compound  symmetry  theory  remark  result
NH4NaSO4·2H2O  P212121  r²SCAN and r²SCAN+rVV10  signs depend on the cell's orientation  linear EO (Pockels) coefficient r41 0.77 pm/V; linear EO (Pockels) coefficient r52 0.33 pm/V; linear EO (Pockels) coefficient r63 -0.04 pm/V
Ba3Sc2TeO9  P6_3mc, No. 186  r²SCAN  signs depend on the cell's orientation  linear EO (Pockels) coefficient r13 1.10 pm/V; linear EO (Pockels) coefficient r51 -0.72 pm/V; linear EO (Pockels) coefficient r33 -0.12 pm/V
LiVO2(TeO3)  P212121  r²SCAN  signs depend on the cell's orientation  linear EO (Pockels) coefficient r41 -6.82 pm/V; linear EO (Pockels) coefficient r52 -4.30 pm/V; linear EO (Pockels) coefficient r63 -3.13 pm/V
Ag2AlSbTe4  I-4, No. 82  r²SCAN and r²SCAN+rVV10  signs depend on the cell's orientation  linear EO (Pockels) coefficient r63 2.74 pm/V; linear EO (Pockels) coefficient r13 -1.40 pm/V; linear EO (Pockels) coefficient r51 -1.12 pm/V; linear EO (Pockels) coefficient r41 0.41 pm/V
CTGS (Ca3Ga3TaSi2O14)  P321, No. 150  r²SCAN  signs depend on the cell's orientation  linear EO (Pockels) coefficient r11 1.02 pm/V; linear EO (Pockels) coefficient r41 -0.16 pm/V
HgZnS2  Pna21  r²SCAN  signs depend on the cell's orientation  linear EO (Pockels) coefficient r33 7.22 pm/V; linear EO (Pockels) coefficient r23 -4.72 pm/V; linear EO (Pockels) coefficient r51 -3.28 pm/V; linear EO (Pockels) coefficient r42 -3.22 pm/V; linear EO (Pockels) coefficient r13 -2.67 pm/V
Sr3Al3Ge2SbO14  P321  r²SCAN  signs depend on the cell's orientation  linear EO (Pockels) coefficient r11 1.21 pm/V; linear EO (Pockels) coefficient r41 0.20 pm/V
GaAlSe3  Cc  r²SCAN and r²SCAN+rVV10  signs depend on the cell's orientation  linear EO (Pockels) coefficient r13 -1.58 pm/V; linear EO (Pockels) coefficient r51 -1.47 pm/V; linear EO (Pockels) coefficient r31 -0.48 pm/V; linear EO (Pockels) coefficient r53 -0.19 pm/V
Ag2HgSiS4  Pmn2_1, No. 31  r²SCAN  signs depend on the cell's orientation  linear EO (Pockels) coefficient r33 -7.29 pm/V; linear EO (Pockels) coefficient r13 4.85 pm/V; linear EO (Pockels) coefficient r51 3.51 pm/V; linear EO (Pockels) coefficient r23 3.18 pm/V; linear EO (Pockels) coefficient r42 2.65 pm/V
Ag2AsPSe4  P1  r²SCAN and r²SCAN+rVV10  signs depend on the cell's orientation  linear EO (Pockels) coefficient r52 -2.02 pm/V; linear EO (Pockels) coefficient r41 -1.92 pm/V; linear EO (Pockels) coefficient r33 -1.55 pm/V; linear EO (Pockels) coefficient r31 -1.47 pm/V; linear EO (Pockels) coefficient r51 1.31 pm/V; linear EO (Pockels) coefficient r61 -1.10 pm/V
thallium zinc phosphate (TlZnPO4)  P2_1, No. 4  r²SCAN  signs depend on the cell's orientation  linear EO (Pockels) coefficient r61 0.24 pm/V; linear EO (Pockels) coefficient r63 -0.06 pm/V
Cu2ZnTiS4  I-42m, No. 121  r²SCAN  signs depend on the cell's orientation  linear EO (Pockels) coefficient r41 3.76 pm/V; linear EO (Pockels) coefficient r63 3.41 pm/V
La3MgAlS7  P6_3, No. 173  r²SCAN  signs depend on the cell's orientation  linear EO (Pockels) coefficient r13 -1.90 pm/V; linear EO (Pockels) coefficient r33 1.26 pm/V; linear EO (Pockels) coefficient r51 -0.20 pm/V; linear EO (Pockels) coefficient r41 -0.08 pm/V
Ag3SiF7  Cm  r²SCAN  signs depend on the cell's orientation  linear EO (Pockels) coefficient r31 3.87 pm/V; linear EO (Pockels) coefficient r11 1.51 pm/V; linear EO (Pockels) coefficient r21 -1.30 pm/V; linear EO (Pockels) coefficient r23 1.01 pm/V; linear EO (Pockels) coefficient r51 -0.95 pm/V; linear EO (Pockels) coefficient r53 0.67 pm/V
MgAl2TeSe3  P1, No. 1  r²SCAN and r²SCAN+rVV10  signs depend on the cell's orientation  linear EO (Pockels) coefficient r41 -1.91 pm/V; linear EO (Pockels) coefficient r52 -1.86 pm/V; linear EO (Pockels) coefficient r63 -1.67 pm/V; linear EO (Pockels) coefficient r11 -0.78 pm/V; linear EO (Pockels) coefficient r53 -0.69 pm/V; linear EO (Pockels) coefficient r23 -0.61 pm/V
Ca2Nb2O7  Cmc21  r²SCAN  signs depend on the cell's orientation  linear EO (Pockels) coefficient r33 -16.6 pm/V; linear EO (Pockels) coefficient r51 -8.34 pm/V; linear EO (Pockels) coefficient r13 -7.93 pm/V; linear EO (Pockels) coefficient r23 -5.35 pm/V; linear EO (Pockels) coefficient r42 -1.78 pm/V